DFT results

r²SCAN predicts that In4GaAs3Sb2(11-20) surface (space group R3m) (film thickness 6.6 Å) has a nearest-neighbor distance averaged over all atoms of 2.630 Å, a z_max − z_min of the slab's atomic positions of 5.242 Å and a shortest interatomic distance of 2.472 Å.
HSE06 predicts that a Br substitutional on Te (Br(Te)) (7-fold site) in Sc7Si2Te2 (space group Imm2) (sublattice concentration 1/6) has a substitution energy of 0.6 eV.